Calculated properties

crystal	space group	system	theory	total net spin on aluminum atoms [electrons]	total net spin on chromium atoms [electrons]	total net spin on oxygen atoms [electrons]
α-aluminium oxide	R-3c	Cr_Al, charge -1, spin 2, about C1 symmetry	hybrid DFT (HSE06)	0.04	3.64	0.33